1. amorphous SiO2 surface with OH at an areal density of 4.1 nm⁻², C atom (in a molecule with no bond to the surface; bonded to 2 F and C; one of 2 alike) of intact adsorbed hexafluorobutadiene, coverage 0.69 per nm²: r2SCAN ΔSCF on r2SCAN+rVV10 geometries (remark: not checked against measurements; one small patch, and a learned potential made the glass; the surface is metastable, as it has a lower form) chemical shift ΔEb of the carbon 1s binding energy relative to carbon bonded to 2 fluorine atoms and to carbon in C4F6 vapour -0.63 eV, initial-state contribution to the C 1s core-level shift relative to C bonded to 2 F and C in gas-phase C4F6 0.13 eV, ΔBE_final-state(C 1s) vs. C bonded to 2 F and C in C4F6(g) -0.76 eV
2. (-111)-oriented monoclinic HfO2 after surface hydroxylation (2.3 × 10¹⁴ terminal and 2.3 × 10¹⁴ bridging OH groups/cm²), C atom (in C5H7O2; bonded to H and 2 C) of reacted acetylacetone (enol) (split into C5H7O2 (on Hf) and H (on O)), coverage 0.76 per nm²: HSE06 ΔSCF on r2SCAN+rVV10 geometries (remark: not checked against measurements; other products may be lower) ΔEB(C 1s) relative to gas-phase acacH (C bonded to H and 2 C) -0.62 eV
3. Ru(0001), with a quarter layer of O in hcp hollows (2×2), C atom (bonded to 3 H and Al) of intact adsorbed AlMe3, coverage 0.99 per nm²: RPBE ΔSCF on r2SCAN+rVV10 geometries (remark: not checked against measurements; partly dissociated, with a bond stretched by over 18%; at best metastable, as a reacted form is lower) vacuum-referenced C 1s BE shift (adsorbate-free substrate's work function added) from the vapor-phase AlMe3 value for C with bonds to 3 H and Al -0.96 eV
4. clean (110) surface of molybdenum, C atom (bonded to 2 O and C, and to Mo of the surface) of intact adsorbed tBuCOOH, coverage 0.89 per nm²: PBEsol ΔSCF on r2SCAN+rVV10 geometries (remark: not checked against measurements) core-level C 1s binding-energy shift (relative to C bonded to 2 O and C in gaseous tBuCOOH, after adding the adsorbate-free surface's work function) -3.20 eV
5. pristine p(2×2)-reconstructed Si(100) with buckled dimers, C atom (bonded to 3 H and Al) of intact adsorbed AlHMe2, coverage 0.85 per nm²: r2SCAN ΔSCF on r2SCAN+rVV10 geometries (remark: not checked against measurements; at best metastable, as a reacted form is lower) core-level C 1s binding-energy shift (relative to C bonded to 3 H and Al in gaseous AlHMe2) -0.56 eV, initial-state part of the C 1s shift (relative to C bonded to 3 H and Al in gaseous AlHMe2) 1.55 eV, final-state (screening) part of the C 1s shift (relative to C bonded to 3 H and Al in gaseous AlHMe2) -2.11 eV